First-principles data

Task: estimate the HSE06 result for CuAlBr4 (space group P-42c).
Answer: ion-clamped dielectric constant 3.37, refraction index 1.84, linear birefringence 0.036, below-gap reflectance 0.087 and electronic polarizability α_e 17.6 Å³ per formula unit

Task: estimate the r2SCAN + SOC result for free holes in Li4TiO4 (space group Cmcm).
Answer: Seebeck coefficient α for a doping density of 1e+18/cm³ at 300 K 800 uV/K, Seebeck coefficient α for a doping density of 1e+19/cm³ at 300 K 601 uV/K, Seebeck coefficient α for a doping density of 1e+20/cm³ at 300 K 404 uV/K and Seebeck coefficient α for a doping density of 1e+21/cm³ at 300 K 211 uV/K

Q: What does r2SCAN give for AgAlGeO4 (space group I-4)?
A: The refractive index for light polarized perpendicular to the c axis is 1.745 and the refractive index for light polarized along the c axis is 1.744.

Task: estimate the r2SCAN+rVV10 result for Ga2Te2S (space group Cc) (at a temperature of 600 K).
Answer: Λ_median of heat-carrying phonons 27 nm, thermal-conductivity-weighted median phonon group velocity 1.7 km/s and median heat-carrier lifetime 14 ps

Task: estimate the r2SCAN+rVV10 and r2SCAN result for La5GaTe8 (space group I-4) (remark: signs depend on the cell's orientation).
Answer: piezoelectric matrix element e14 (stress-charge form) -0.35 C/m², piezoelectric matrix element e15 (stress-charge form) -0.42 C/m², piezoelectric matrix element e31 (stress-charge form) -0.29 C/m² and piezoelectric matrix element e36 (stress-charge form) -0.43 C/m²

Q: What does r2SCAN+rVV10 give for LiBaAs (space group P-6m2) (at a temperature of 300 K)?
A: The third- to second-order force ratio F_3/F_2 in percent at classical thermal displacements is 18, the 100 × τ_4ph⁻¹/τ_total⁻¹ for heat-carrying modes is 15 and the percentage of lattice thermal conductivity from wave-like tunnelling is 1.

Task: estimate the r2SCAN+U and HSE06 result for Mn3O2(BO3) (space group Pbam).
Answer: max. polar LO freq. 1312 cm⁻¹

Q: What does r2SCAN give for Si (space group P21/m) (remark: without LO-TO splitting)?
A: The highest phonon wavenumber at q = 0 (without LO–TO splitting) is 526 cm⁻¹.
When Si (diamond, Fd-3m) is measured, the highest zone-centre phonon is 521 cm⁻¹ (Raman scattering).